First-principles data

PBE run on K3Cl2Br (P-6m2), neutral point defect Vac_{K} (next to 3 Br and 3 Cl), 24-atom simulation cell finished: total spin moment m_s of the cell = 1 μB, largest local spin magnetic moment μ_spin = 0.225 μB
HSE06 run on zinc-blende TiC (F-43m), point defect N_{C}, doped with 25% nitrogen (remark: doubtful) finished: total spin moment m_s of the cell = 0.015 μB, largest local spin magnetic moment μ_spin = 0.002 μB
HSEsol run on wurtzite BN, point defect Ti_{B}, 1 of 24 replaced (remark: doubtful) finished: total spin moment m_s of the cell = 1 μB
rev-vdW-DF2 run on CoSO (P3m1), neutral point defect Vac_{S}, 27-atom simulation cell finished: total spin moment m_s of the cell = 3.617 μB, largest local spin magnetic moment μ_spin = 0.541 μB
PBEsol run on MgSiO3 (C2/m), neutral point defect Vac_{Mg}, 30-atom simulation cell finished: total spin moment m_s of the cell = 2 μB, largest local spin magnetic moment μ_spin = 0.489 μB
LDA run on GaBP2 (R3m), neutral point defect Ga_{P} (next to 3 B and 1 Ga), 28-atom supercell under +1.6% (0001) biaxial strain ({111} of the parent cubic lattice) (remark: doubtful) finished: total spin moment m_s of the cell = 0.263 μB, largest local spin magnetic moment μ_spin = 0.032 μB
PBE run on Cu2ZnSnS4 (I-4), point defect Mn_{Cu} (site 2 of 2), 12.5% Mn doping, -0.8% biaxial strain in the (001) plane (remark: doubtful: the moment doesn't fit the electron count, so bands are partly filled on this k-mesh) finished: total spin moment m_s of the cell = 4.414 μB, largest local spin magnetic moment μ_spin = 4.158 μB
PBEsol run on Mg2CdZnO4 (C2/m), N substituting for O (next to 1 Cd, 3 Mg and 2 Zn), 12.5% N (remark: doubtful) finished: total spin moment m_s of the cell = 1 μB, largest local spin magnetic moment μ_spin = 0.379 μB
PBE run on BaSrCa2Sn2 (Pmn2_1), point defect Y_{Ca} (site 2 of 2), 1 of 8 replaced (remark: doubtful) finished: total spin moment m_s of the cell = 0.000 μB, largest local spin magnetic moment μ_spin = 0.000 μB
HSE03 run on GaS (P63mc), P substituting for S (site 1 of 4), 1 in 24 (remark: doubtful) finished: total spin moment m_s of the cell = 1 μB
revPBE run on ZrSnSe4 (P-3m1), Bi substituting for Sn, 1 in 4 (remark: doubtful: the moment doesn't fit the electron count, so bands are partly filled on this k-mesh) finished: total spin moment m_s of the cell = 0.556 μB, largest local spin magnetic moment μ_spin = 0.051 μB
LDA run on KI (Immm), point defect S_{I}, doped at 1 in 16, biaxially strained by -2.25% in the (110) plane finished: total spin moment m_s of the cell = 1 μB, largest local spin magnetic moment μ_spin = 0.806 μB
PBE run on SnSiO4 (Cmmm), point defect B_{Si}, 1 of 4 replaced (remark: doubtful) finished: total spin moment m_s of the cell = 0.235 μB, largest local spin magnetic moment μ_spin = 0.067 μB
RPBE run on CaFCl (P63/mmc), neutral Ca vacancy, 24-atom cell finished: total spin moment m_s of the cell = 2 μB, largest local spin magnetic moment μ_spin = 0.172 μB
PBE run on Sr2TiSnO6 (I4/m), neutral point defect Vac_{Sr}, 30-atom simulation cell (remark: doubtful: the moment doesn't fit the electron count, so bands are partly filled on this k-mesh) finished: total spin moment m_s of the cell = 0.813 μB, largest local spin magnetic moment μ_spin = 0.071 μB
LDA run on In3Al3P2Sb4 (P3m1), neutral P vacancy (next to 4 Al), 36-atom cell (remark: doubtful) finished: total spin moment m_s of the cell = 0.005 μB, largest local spin magnetic moment μ_spin = 0.001 μB
PBEsol run on ZrVF6 (I4/mmm), point defect Mo_{V}, 1 of 4 replaced finished: total spin moment m_s of the cell = 1 μB, largest local spin magnetic moment μ_spin = 2.087 μB
r2SCAN run on monoclinic Ga2O3, neutral point defect Vac_{Ga} (4-fold site), 30-atom simulation cell finished: total spin moment m_s of the cell = 3 μB, largest local spin magnetic moment μ_spin = 0.771 μB
LDA run on ZrTiS4 (P21/m), neutral S vacancy (next to 1 Ti and 2 Zr), 24-atom cell (remark: doubtful: the moment doesn't fit the electron count, so bands are partly filled on this k-mesh) finished: total spin moment m_s of the cell = 1.012 μB, largest local spin magnetic moment μ_spin = 0.209 μB
PBE run on ScLuAl2O6 (P-3m1), point defect Cl_{O} (site 1 of 3), 1 of 18 replaced finished: total spin moment m_s of the cell = 0.938 μB, largest local spin magnetic moment μ_spin = 0.151 μB
LDA run on MoVS2Te2 (P3m1), neutral point defect Mo_{V}, 24-atom simulation cell finished: total spin moment m_s of the cell = 1.579 μB, largest local spin magnetic moment μ_spin = 0.530 μB
PBE run on Ag (Fm-3m), Fe substituting for Ag, 12.5% Fe finished: total spin moment m_s of the cell = 3.131 μB, largest local spin magnetic moment μ_spin = 3.123 μB
PBEsol run on MgCdZn2S4 (P3m1), neutral Cd vacancy, under +1.5% of biaxial strain in the (0001) plane, 32-atom cell (remark: doubtful: the moment doesn't fit the electron count, so bands are partly filled on this k-mesh) finished: total spin moment m_s of the cell = 0.710 μB, largest local spin magnetic moment μ_spin = 0.121 μB
r2SCAN run on Mg2TiGeO6 (R3), point defect Ga_{Ge}, 1 of 4 replaced finished: total spin moment m_s of the cell = 1 μB, largest local spin magnetic moment μ_spin = 0.115 μB
PBEsol run on Ta2O5 (Pmmn), point defect Hf_{Ta}, doped with 12.5% hafnium (remark: doubtful: the moment doesn't fit the electron count, so bands are partly filled on this k-mesh) finished: total spin moment m_s of the cell = 0.744 μB, largest local spin magnetic moment μ_spin = 0.121 μB
HSEsol run on CrSiTe3, neutral Si-on-Cr antisite in a sheet, 30-atom cell finished: total spin moment m_s of the cell = 14 μB, largest local spin magnetic moment μ_spin = 3.440 μB
PBEsol run on Ga2Al2GeO8 (C2/m), point defect Cd_{Ga}, 1 of 4 replaced (remark: doubtful: a missing or small moment may come from starting with too little spin, or none) finished: total spin moment m_s of the cell = 0.000 μB, largest local spin magnetic moment μ_spin = 0.000 μB
PBEsol run on Cd4Zn2S3Se3 (P3m1), neutral point defect Vac_{Cd} (site 3 of 4), 36-atom simulation cell (remark: doubtful) finished: total spin moment m_s of the cell = 0.383 μB, largest local spin magnetic moment μ_spin = 0.069 μB
PBE run on YAlO3 (R32), point defect Ti_{Y}, doped with 25% titanium finished: total spin moment m_s of the cell = 1 μB, largest local spin magnetic moment μ_spin = 0.910 μB
LDA run on Cs2SnBrI5 (I4mm), neutral point defect Vac_{I} (site 2 of 2), 36-atom simulation cell (remark: doubtful) finished: total spin moment m_s of the cell = 0.179 μB, largest local spin magnetic moment μ_spin = 0.032 μB
PBEsol run on HfGeO4 (Cmmm), point defect Bi_{Ge}, 1 of 4 replaced (remark: doubtful) finished: total spin moment m_s of the cell = 0.248 μB, largest local spin magnetic moment μ_spin = 0.048 μB
PBEsol run on Ge3Si3N8 (C2), neutral point defect Vac_{N} (site 4 of 4), 28-atom simulation cell (remark: doubtful) finished: total spin moment m_s of the cell = 0.481 μB, largest local spin magnetic moment μ_spin = 0.070 μB